| crystal | symmetry | system | theory | remark | result |
|---|---|---|---|---|---|
| Ta2AsP | Imm2, #44 | - | rSCAN | - | N(E) within ~0.4 eV of E_F 0.178 states/eV per atom |
| ZrTi2PdSi4 | Pm, #6 | - | PET-OMat-S (machine-learned potential) | - | V/N 15.7 Å3/atom |
| HfTiSiGe | Pmmm, #47 | 1/1 superlattice | GGA-PBEsol | - | mean Si–neighbor distance (12 nearest neighbors) 2.874 Å |
| CdZnTe2 | P3m1 | - | PET-OMAD-S (machine-learned potential) | - | V/N 31.1 Å3/atom |
| AlGaPAs | Pmm2 | 3 + 3 superlattice | GGA-PBEsol | - | average electron effective mass 0.30 m_0 |
| YInCl2 | - | sheet, two layers, turned 180°, Cl over Y | PBE+D3(BJ) | - | N(E) within ~0.2 eV of E_F 0.989 states/eV per atom; interlayer binding energy of the bilayer 0.259 J/m2 |
| SrPd2AsP | I4mm, #107 | - | MACE-MPA-0 (machine-learned potential) | - | heat of formation -0.79 eV per atom |
| Ti4Al2BiSb | Pmm2, #25 | 2/2 superlattice | GGA-PBE | - | N(E) within ~0.4 eV of E_F 0.825 states/eV per atom |
| CaCl2 | - | sheet, two layers, parallel, Cl over Ca | PBEsol+D3(BJ) | - | calculated band gap E_g 5.36 eV |
| CsLaHf2O6 | Amm2, #38 | - | r²SCAN | - | V/N 14.4 Å3/atom |
| Ga2SeS | - | sheet, two layers, turned 180°, S over Ga | LDA | doubtful | electron affinity (EA) 3.95 eV |
| Ga3PAsSb | P3m1, #156 | - | GGA-PBE | - | N(E) within ~0.4 eV of E_F 0.043 states/eV per atom |